Task: estimate the r2SCAN+rVV10 with HSE06 band edges result for Fd-3m C(111) on Fm-3m BaF2(111).
Answer: ΔEv (C relative to BaF2) 4.62 eV

Q: What does r2SCAN+rVV10 with HSE06 band edges give for the P3_121 GeO2(10-10)/Cmcm Ta3N5(110) heterojunction?
A: The ΔEv (GeO2 relative to Ta3N5) is -2.44 eV and the ΔEc (GeO2 relative to Ta3N5) is 0.754 eV.

Task: estimate the r2SCAN+rVV10 with HSE06 band edges result for the F-43m BN(110)/Fm-3m CaO(100) heterojunction.
Answer: ΔEv (BN relative to CaO) -0.316 eV and ΔEc (BN relative to CaO) 0.164 eV

Task: estimate the r2SCAN+rVV10 with HSE06 band edges result for the F-43m TbNiSb(100)/Fm-3m NaCl(100) heterojunction (remark: 4f levels left out).
Answer: ΔEv (TbNiSb relative to NaCl) 5.16 eV and ΔEc (TbNiSb relative to NaCl) -1.08 eV

Q: What does r2SCAN+rVV10 with HSE06 band edges give for the Imma Zn2SnO4(010) [spinel (110)]/Pm-3m CsPbF3(110) heterojunction?
A: The ΔEv (Zn2SnO4 relative to CsPbF3) is -1.80 eV and the ΔEc (Zn2SnO4 relative to CsPbF3) is -1.75 eV.

Task: estimate the r2SCAN+rVV10 with HSE06 band edges result for the I-42m Ag2BaGeS4(110)/Pnma BaCu2Se2(001) heterojunction.
Answer: ΔEv (Ag2BaGeS4 relative to BaCu2Se2) -0.253 eV and ΔEc (Ag2BaGeS4 relative to BaCu2Se2) -0.316 eV

Task: estimate the r2SCAN+rVV10 with HSE06 band edges result for I41/a SrWO4(112) on R-3m KLuS2(0001).
Answer: ΔEv (SrWO4 relative to KLuS2) -5.20 eV and ΔEc (SrWO4 relative to KLuS2) -2.53 eV

Task: estimate the r2SCAN+rVV10 with HSE06 band edges result for the I4_1/amd BaCu2O2(100)/P6_3/mmc LiNbO2(0001) heterojunction.
Answer: ΔEv (BaCu2O2 relative to LiNbO2) -1.61 eV and ΔEc (BaCu2O2 relative to LiNbO2) -1.38 eV

Q: What does r2SCAN+rVV10 with HSE06 band edges give for the Fm-3m KF(100)/P-31m SrSb2O6(10-12) heterojunction?
A: The ΔEv (KF relative to SrSb2O6) is -1.37 eV and the ΔEc (KF relative to SrSb2O6) is 2.18 eV.

Q: What does r2SCAN+rVV10 with HSE06 band edges give for the I4/mmm Cs2HgO2(001)/P6_3/mmc MoSe2(0001) heterojunction?
A: The ΔEv (Cs2HgO2 relative to MoSe2) is 0.368 eV and the ΔEc (Cs2HgO2 relative to MoSe2) is 2.37 eV.

Task: estimate the r2SCAN+rVV10 with HSE06 band edges result for the P-3m1 Nd2O2S(0001)/R-3c Al2O3(0001) heterojunction (remark: 4f levels left out).
Answer: ΔEv (Nd2O2S relative to Al2O3) 1.49 eV and ΔEc (Nd2O2S relative to Al2O3) -2.81 eV

Task: estimate the r2SCAN+rVV10 with HSE06 band edges result for F-43m ZnS(110) on R-3m Bi2Te2S(0001).
Answer: ΔEv (ZnS relative to Bi2Te2S) -1.26 eV and ΔEc (ZnS relative to Bi2Te2S) 1.91 eV

Q: What does r2SCAN+rVV10 with HSE06 band edges give for the Fm-3m SrF2(110)/Pm-3m BaSnO3(100) heterojunction, lattice match 4?
A: The ΔEv (SrF2 relative to BaSnO3) is -2.86 eV and the ΔEc (SrF2 relative to BaSnO3) is 3.63 eV.

Q: What does r2SCAN+rVV10 with HSE06 band edges give for the Cc Cu2GeSe3(010)/P2_1/c SrNb2O6(010) heterojunction, lattice match 2?
A: The ΔEv (Cu2GeSe3 relative to SrNb2O6) is 2.76 eV and the ΔEc (Cu2GeSe3 relative to SrNb2O6) is -1.27 eV.

Q: What does r2SCAN+rVV10 with HSE06 band edges give for the Pm-3m K3OI(100)/P6_3mc GaN(11-20) heterojunction?
A: The ΔEv (K3OI relative to GaN) is -0.608 eV and the ΔEc (K3OI relative to GaN) is -1.45 eV.

Task: estimate the r2SCAN+rVV10 with HSE06 band edges result for the P6_3/mmc BN(0001)/F-43m DyNiSb(110) heterojunction (remark: 4f levels left out).
Answer: ΔEv (BN relative to DyNiSb) -3.78 eV and ΔEc (BN relative to DyNiSb) 1.31 eV